Computed values

Q: What does r2SCAN give for IrRuSrB2 in #119?
A: The imaginary dielectric function ε_2 (interband only) at 3 eV is 7.1 and the imaginary dielectric function ε_2 (interband only) at 5 eV is 7.6.

Q: What does r2SCAN give for CoLaBN in #129?
A: The imaginary dielectric function ε_2 (interband only) at 0.5 eV is 6.9, the imaginary dielectric function ε_2 (interband only) at 0.75 eV is 10, the imaginary dielectric function ε_2 (interband only) at 1 eV is 17, the imaginary dielectric function ε_2 (interband only) at 1.25 eV is 18, the imaginary dielectric function ε_2 (interband only) at 1.5 eV is 17 and the imaginary dielectric function ε_2 (interband only) at 2 eV is 15.

Q: What does r2SCAN give for Ga4Pd6Y in #187?
A: The imaginary dielectric function ε_2 (interband only) at 0.5 eV is 58, the imaginary dielectric function ε_2 (interband only) at 0.75 eV is 37, the imaginary dielectric function ε_2 (interband only) at 1 eV is 44, the imaginary dielectric function ε_2 (interband only) at 1.25 eV is 28, the imaginary dielectric function ε_2 (interband only) at 1.5 eV is 20 and the imaginary dielectric function ε_2 (interband only) at 2 eV is 16.

Task: estimate the r2SCAN result for Hf8C4N in #166.
Answer: imaginary dielectric function ε_2 (interband only) at 3 eV 9.3 and imaginary dielectric function ε_2 (interband only) at 5 eV 7.3

Q: What does r2SCAN give for Sn4InMg in #12?
A: The imaginary dielectric function ε_2 (interband only) at 3 eV is 9.2 and the imaginary dielectric function ε_2 (interband only) at 5 eV is 2.8.

Q: What does r2SCAN give for Y2Ni2Sn in P4/mbm?
A: The imaginary dielectric function ε_2 (interband only) at 3 eV is 13 and the imaginary dielectric function ε_2 (interband only) at 5 eV is 6.6.

Task: estimate the r2SCAN result for SnZnHfMg in #47.
Answer: imaginary dielectric function ε_2 (interband only) at 0.5 eV 22, imaginary dielectric function ε_2 (interband only) at 0.75 eV 19, imaginary dielectric function ε_2 (interband only) at 1 eV 16, imaginary dielectric function ε_2 (interband only) at 1.25 eV 18, imaginary dielectric function ε_2 (interband only) at 1.5 eV 18 and imaginary dielectric function ε_2 (interband only) at 2 eV 21

Q: What does r2SCAN give for Zn4CuY in #51?
A: The imaginary dielectric function ε_2 (interband only) at 3 eV is 16 and the imaginary dielectric function ε_2 (interband only) at 5 eV is 6.0.